Computed values

Task: estimate the HSE06 (relaxed in HSE06) result for an O vacancy in amorphous In-Ga-Zn oxide (In:Ga:Zn = 4:1:1) (174-atom sample no. 6, Fermi level at the conduction band minimum, against ½O2) (remark: a learned potential made the glass; not checked against measurements).
Answer: E_f at the most stable site (q = +2) 1.56 eV

Q: What does RPBE//r2SCAN+rVV10 give for the reaction H* + H* → H2(g) (recombinative desorption; both atoms leave one Si atom) with both atoms from the first of two neighbouring top atoms that aren't dimerised (SiH-H and SiH-H) on hydrogen-terminated Si(001)-2×1 surface, in-plane strain −1.5% (positive = tensile) (2.29 nm² surface cell) (remark: not checked against measurements; includes a rearrangement after desorption)?
A: The E_des (product) is -0.47 eV.

Q: What does binary-encounter-Bethe (BEB) theory on Hartree-Fock orbitals with an ωB97M-V threshold give for gaseous TeMe(NEt2) (name: (diethylamido)(methyl)tellurium) (remark: this method missed its lab check)?
A: The maximum total ionisation cross section by electron impact is 21.0 Å².

Q: What does ωB97M-V/C-PCM//B3LYP-D4 with no outer waters and a literature proton hydration energy give for the acid ionization [TaO(C2H4NO2)2(OH)(H2O)](aq) ⇌ H⁺(aq) + [TaO(C2H4NO2)2(OH)2]⁻(aq) (ligand, in any protonation state: glycinate) (remark: the same calculation in ωB97M-V/SMD missed its lab check)?
A: The pKa (25 °C) is 7.3.

Task: estimate the binary-encounter-Bethe (BEB) theory on G0W0 levels//ωB97X-D3(BJ) result for gaseous GaCl3(NH3) (name: amminetrichlorogallium) (remark: this method missed its lab check).
Answer: maximum total ionisation cross section by electron impact 15.9 Å²

Task: estimate the RPBE//rev-vdW-DF2 result for the reaction Hf(N(CH3)2)2(NH2)(Cp)* → Hf(N(CH3)2)(NH2)(Cp)* + N(CH3)2* on Hf/N-terminated HfN(100) (remark: this method puts whole depositions too far uphill).
Answer: energy of reaction with all species adsorbed separately -0.73 eV

Task: estimate the GGA-PBEsol result for the band of the rock of NH2 bonded to Si (the lower in wavenumber of 2 such; 2 modes per cell) at the reacting site after the step N-H* + HfCl4 → N-HfCl3* + HCl on (10-10) face of beta-Si3N4 carrying 4.5 NH2 sites and 4.5 NH sites per nm² (cell area 1.3 nm²) (remark: such values missed their lab check in r2SCAN+rVV10; the product may have lower forms; less sure, as it couples to atoms that were held).
Answer: mean harmonic wavenumber weighted by IR intensity 850 cm-1

Q: What does LAK on r2SCAN geometries give for an O atom (of a hydroxyl; neighbours Ga at 1.93 Å (which has 4 O), Zn at 2.09 Å (4 O); H at 0.971 Å; 0.97 Å from the defect) at interstitial H (charge +1; as a hydroxyl; nearest metals Ga at 2.5 Å, Zn at 2.6 Å, In at 3.0 Å, Zn at 3.0 Å and Zn at 3.1 Å) in non-crystalline In–Ga–Zn oxide with [In]:[Ga]:[Zn] = 1:3:6 (remark: such values missed their lab check; a learned potential made the glass)?
A: The ¹⁷O quadrupole coupling C_Q (eQV_zz/h) is -6.45 MHz and the EFG asymmetry parameter η is 0.55.